Calculated properties

Formula & Case & Theory & Remark & Onset energy of the oxygen K-edge NEXAFS spectrum at the 0.25 Mb level [eV] & Centroid energy of the O K-edge absorption spectrum between 528 and 548 eV [eV] & O K-edge XANES peak energy (peak 1 of 2) [eV] & O K-edge absorption peak energy (2nd of 2 peaks) [eV] \\
\hline
a-InGaZnO4 cooled at a rate of 270 × 10¹² K/s & O atom (of a hydroxyl; neighbours Zn at 2.06 Å (which has 4 O), In at 2.11 Å (5 O), Zn at 2.26 Å (5 O); H at 0.978 Å; 0.98 Å from the defect) at interstitial H (charge +1; as a hydroxyl; nearest metals Zn at 2.2 Å, Ga at 2.4 Å, Zn at 2.6 Å, Zn at 2.7 Å and In at 2.7 Å), broadened by 1 eV, energy scale aligned to the experimental peak of ZnO & LAK with a full core hole on r²SCAN geometries & such values missed their lab check; a learned potential made the glass & 533.08 & 539.37 & 537.7 & 542.1 \\